Calculated properties

formula; case; method; remark; result
clean surface of InGaZnO4 in the amorphous phase; Cl atom (bonded to Hf) of intact adsorbed HfCl4, surface coverage 0.86 nm⁻²; r2SCAN+rVV10; one small patch, and a learned potential made the glass; "bond length Cl-Hf 2.33 Å; height above the adsorbate-free surface's top heavy atom 2.8 Å"
tetragonal (P42/nmc) Hf0.5Zr0.5O2 with In on 12.5% of the cation sites and Nb on 12.5% of the cation sites; stress-free, one quasi-random Hf12Zr12In4Nb4O64 cell; HSE06 on r2SCAN+rVV10 geometries; the same calculation in r2SCAN+rVV10 missed its lab check; energy relative to the polar Pca21 phase 30.0 meV per formula unit
an antiparallel bilayer of HfS2 sliding from AbC AcB to AbC BaC stacking; under a vertical pressure of 8 GPa, sites lettered from the bottom, anions in capitals; r2SCAN+rVV10; not checked against measurements; "2D elastic constant C11 of one layer 90.8 N/m; 2D elastic constant C12 of one layer 16.0 N/m"
bare Mo(110) surface; "reaction PhPO3H2 → C6H6O3P* + H* (by O-H scission; PhPO3H2 = phenylphosphonic acid), 1.12 nm² supercell"; r2SCAN+rVV10; this method missed its lab check on barriers; "activation barrier (from the adsorbed state) 0.13 eV; transition-state energy (relative to the separated reactants) -4.13 eV"
F interstitial in an amorphous In-Ga mixed oxide (In:Ga = 1:5 by moles of metal); Fermi energy at EC, chemical potential set by ½F2; DD-PBE0; "a learned potential made the glass; not checked against measurements"; standard deviation over sites of the formation energy (charge -1) 0.25 eV
the reaction CH3NH* → CH3* + NH* on Cu(111); -; harmonic transition-state theory on r2SCAN+rVV10//rev-vdW-DF2; the same calculation in rev-vdW-DF2 missed its lab check on barriers; "log10 of the forward rate constant in s⁻¹ (200 °C) -3.8; log10 of the forward rate constant in s⁻¹ (300 °C) -0.8; log10 of the forward rate constant in s⁻¹ (400 °C) 1.2; log10 of the backward rate constant in s⁻¹ (300 °C, per site at unit coverages) 0.2"
amorphous oxide with a metal composition of In:Ga:Zn = 4:2:3; "In atom (neighbours O at 2.18, 2.18, 2.19, 2.19 and 2.20 Å; H at 1.89 Å; nearest metal Ga at 2.97 Å; 1.89 Å from the defect) at an O vacancy holding two H (charge 0; as two H on metals; the missing O was bonded to 3 In; nearest metals In at 1.9 Å, In at 2.2 Å, In at 2.3 Å, Zn at 2.9 Å and Zn at 3.2 Å)"; LAK ΔSCF on r2SCAN geometries; "not checked against measurements; a learned potential made the glass"; core-level In 3d binding-energy shift (relative to its element's mean in the defect-free film) -0.12 eV
isolated neutral Na–Na diatomic system; classical trajectories on the repulsive branch of the lowest potential curve found, at the stated c.m. energy; scalar-relativistic PBE0; not checked against measurements; "momentum-transfer cross section (at 100 eV) 2.30 Å²; momentum-transfer cross section (at 300 eV) 1.16 Å²; momentum-transfer cross section (at 1000 eV) 0.467 Å²; momentum-transfer cross section (at 3000 eV) 0.186 Å²"
bare Ru(0001) surface; "reaction [C5H14NSi]* + HfCp(NMe2)3 → NMe2* + [C5H14NSi]Hf(C5H5)(NMe2)2* (HfCp(NMe2)3 = (cyclopentadienyl)tris(dimethylamido)hafnium) at a full inhibitor layer of (dimethylamino)trimethylsilane (bound by SiMe3(NMe2) → SiC5H14N* + ½ H2; 1.9 per nm²), 1.57 nm² supercell"; r2SCAN+rVV10; "not checked against measurements; from a constrained structure, not a true saddle"; "transition-state energy (relative to the separated reactants) 2.40 eV; activation barrier (from the adsorbed state) 2.66 eV"
near-interface V_S, amorphous HfO2 on 1L WS2; distance 1.5 Å from interface 1 into the WS2 monolayer, site bonded to 3 W atoms; HSE06+D3(BJ); "one site in one model; one charge is only metastable; this method missed its lab check"; "vertical level above valence band of monolayer WS2 (charge -1 to -2) 2.40 eV; relaxation energy after the vertical transition (charge -1 to -2) 0.25 eV; vertical level above valence band of monolayer WS2 (charge -2 to -1) 1.91 eV; relaxation energy after the vertical transition (charge -2 to -1) 0.25 eV; mass-weighted displacement ΔQ between the charge states (-1/-2) 7.4 amu^½ Å"
polar o-phase of ZrO2 (Pca2₁); +3% biaxially strained (111) film, homogeneous polarization reversal by polar/spacer layer interchange; r2SCAN+rVV10; "not checked against measurements; another path to the same state is lower"; switching barrier 62.1 meV per formula unit
clean β-Ga2O3(010); reaction GaCl3* + pyridine(g) → GaCl3(py)* (py = pyridine) at a top Ga atom (originally bonded to 3 O), 1.37 nm² surface cell; RPBE//r2SCAN+rVV10; "not checked against measurements; a state may be metastable; the surface is metastable, as it has a lower form"; reaction energy of the ligand's uptake -0.16 eV
clean NiSi(010) surface (indexed in Pnma with b as the shortest axis); "C atom (in CH3Ga; bonded to 3 H and Ga) of reacted GaMe3 (split into CH3Ga (on Ni and Si) and 2 × CH3 (on Si)), surface coverage 0.89 nm⁻²"; r2SCAN+rVV10; "the thin slab distorts; the surface is metastable, as it has a lower form; other products may be lower"; "bond length C-H 1.09 Å; bond length C-Ga 1.97 Å; height above the adsorbate-free surface's top heavy atom 3.5 Å"
Ni; substitutional silver dopant; RPBE; -; "local moment on the solute 0.0 μB; change in the total moment from the defect -1.1 μB"
two-atom system of uncharged V and Tl in free space; lowest-energy spin-unrestricted solution found; scalar-relativistic r2SCAN; -; "net number of unpaired spins (1.3 Å apart) 6; net number of unpaired spins (1.8 Å apart) 6; net number of unpaired spins (2 Å apart) 6; net number of unpaired spins (2.2 Å apart) 6; net number of unpaired spins (2.4 Å apart) 6"
fluorine incorporated in place of oxygen in an amorphous Ga-Zn-O network (Ga-to-Zn ratio of 1 to 1); O site originally coordinated by Ga (1.79 Å) and two Zn (1.90, 1.95 Å), EF at the CBM, referenced to ½F2 and ½O2; r2SCAN; "a learned potential made the glass; not checked against measurements; one site in one model; in a larger cell the conduction band may take its electrons; includes a lasting rearrangement of the glass"; formation energy (charge -1) 0.65 eV
the reaction Co(EtCp)2* → Co(cyclo[C(CHCH3)CHCHCHCH])(EtCp)* + H* on Co(0001); -; RPBE//rev-vdW-DF2; the top lies below the separated reactants or products; energy of the transition state relative to the gas-phase reactant 1.27 eV
Ce-doped m-ZrO2 (P21/c), 9.38 cat% Ce; fully relaxed, single Zr29Ce3O64 SQS; PBEsol; not checked against measurements; energy relative to the polar Pca21 phase -33.0 meV per formula unit
the reaction IrH(PF3)2* → Ir(PF3)2* + H* on Si-terminated IrSi(011) (axes b < a < c); -; r2SCAN+rVV10//rev-vdW-DF2; the same calculation in rev-vdW-DF2 missed its lab check; activation barrier from the adsorbed reactant 0.54 eV
two-atom system of uncharged Rb and Pt in free space; lowest-energy electronic solution found, head-on encounter, energy as ECM; scalar-relativistic PBE0; "not checked against measurements; lacks spin-orbit coupling, which matters here"; "distance of closest approach (at 1 eV) 1.926 Å; distance of closest approach (at 3 eV) 1.827 Å; distance of closest approach (at 10 eV) 1.648 Å; distance of closest approach (at 30 eV) 1.439 Å; distance of closest approach (at 100 eV) 1.182 Å"
otherwise hydrogen-terminated Si(110) surface; reaction Br* + H* → HBr(g) (recombinative desorption) at two bonded surface atoms (Ge-Br and Ge-H), 1.25 nm² surface cell; RPBE//r2SCAN+rVV10; r2SCAN+rVV10 missed its lab check on barriers; "activation barrier 1.72 eV; reverse barrier (from the adsorbed products) 0.04 eV; overall barrier (largest rise from any state to a later one, desorption included) 1.72 eV"
non-crystalline In-Zn oxide of metal composition In:Zn = 5:1; In atom (bonded to 5 O at 2.06 to 2.22 Å), pristine, quenched model 2; r2SCAN with semicore states; "such values missed their lab check, which had only other elements; a learned potential made the glass"; quadrupole coupling C_Q of ¹¹⁵In 144 MHz
Pt(cyclo[CCHCHCHCH]) adsorbed on Si-terminated PtSi(011) (axes b < a < c); -; RPBE//rev-vdW-DF2; the same calculation in rev-vdW-DF2 missed its lab check; formation energy (against Pt(s), CH4(g) and H2(g)) 6.65 eV
gas-phase PO2⁺ production via e⁻ + PO2(OH) → PO2⁺ + OH + 2e⁻; -; B2GP-PLYP-D3(BJ)//ωB97X-D3(BJ); not checked against measurements; thermochemical threshold energy at 0 K 15.17 eV